First-principles data

Calculations on Mn2GeAl in P4/mmm with MACE-MPA-0 (machine-learned potential) (remark: without LO-TO splitting) yield a highest Γ-point phonon frequency of 273 cm^-1. Calculations on orthorhombic Sc$_3$HfCo$_4$ in Pmmm (FM) with GAM yield a magnetic moment per atom of 0.2 μB/atom. With r2SCAN, we obtain for orthorhombic Hf$_2$Zr$_2$CrN$_5$ in Immm ((001)-layered antiferromagnetic order) a DOS within ~0.4 eV of E$_F$ of 0.319 states/eV per atom, a max. atomic spin moment m$_s$ of 2.783 μB and an E − E(FM start) of 1.77 meV per Cr atom. With r2SCAN, we obtain for Zn3SSeTe in Imm2 (-3% uniaxial strain along [010]) a cell length a of 4.061 angstrom, a unit cell dimension b of 3.941 angstrom, a lattice parameter c of 17.35 angstrom, a crystal density of 5.202 g/cm3, an average nearest-neighbor distance ⟨d$_{NN}$⟩ of 2.433 angstrom and a d$_{min}$(Se–first shell) of 2.445 angstrom. Calculations on tetragonal MgZrF$_6$ in P4/mmm with HSE06 yield a calculated minimum direct band gap of 2.296 eV. With HSE06, we obtain for rhombohedral ordered Zn$_{0.25}$Hg$_{0.75}$S in R3m a crystal density of 6.743 g/cm3, an average nearest-neighbor distance ⟨d$_{NN}$⟩ of 2.481 angstrom, a cell length a of 4.096 angstrom, a lattice parameter c of 40.44 angstrom and an average distance from the Zn site to the atoms in its nearest-neighbour shell of 2.339 angstrom. With r2SCAN, we obtain for BaSnBi2 in Cmcm (+2% biaxial strain in the (100) plane) a cell length a of 4.758 angstrom, a unit cell dimension b of 12.80 angstrom, a lattice parameter c of 9.380 angstrom, a crystal density of 7.837 g/cm3, an average nearest-neighbor distance ⟨d$_{NN}$⟩ of 3.322 angstrom and a d$_{min}$(Ba–first shell) of 3.599 angstrom. Calculations on monoclinic AlAu$_3$O$_6$ in C2/m (uniaxial strain ∥ [010]: +0.5%) with HSE06 (remark: doubtful: two programs disagree under PBEsol) yield a cell length a of 9.077 angstrom.